a free-standing (111) film of 6 cation layers cut from cubic (fluorite, Fm-3m) CeO2 (1×2 cell, bare, doped with 1 Hf for Ce per 102 Å² cell, dopants in the second cation layer) was studied in LDA on r²SCAN+rVV10 geometries (remark: the same calculation in r2SCAN+rVV10 missed its lab check), where its segregation energy from the film's middle (negative if favorable) equals -0.026 eV per Hf.